{"formula": "ZnO in the P63mc structure containing 5.9×10²⁰ thallium impurities per cubic centimeter on 1.39% of the zinc lattice positions", "case": "periodic array of neutral dopants, at the undoped r2SCAN lattice, no spin-orbit coupling", "xc": "TASK on r²SCAN geometries", "remark": "not checked against measurements; its carriers are neither clearly free nor bound", "mean energy of the minority-spin Tl s level in the conduction band (above the valence band edge) [eV]": 2.22, "bottom of the minority-spin Tl s level in the conduction band (above the valence band edge) [eV]": 2.14, "top of the minority-spin Tl s level in the conduction band (above the valence band edge) [eV]": 2.31, "filling of the minority-spin Tl s level in the conduction band [%]": 0.0, "share on Tl of the minority-spin Tl s level in the conduction band [%]": 31}